crystal	symmetry	functional	remark	result
Mg₂Nb₅Ir₅Zn₃Sb₂(011) slab	Imm2, no. 44	r2SCAN	may be polar	surface energy 1.76 J/m²
Mn5OsN2	Cmmm	r2SCAN	-	volume 11.8 Å³ per atom
Ba₂MgO₂F₂	I4/mmm, no. 139	r2SCAN	-	volume 17.4 Å³ per atom
La₃Nb₂N₆	I4/mmm, no. 139	r2SCAN	-	surface energy of the lowest termination of the easiest face 1.26 J/m²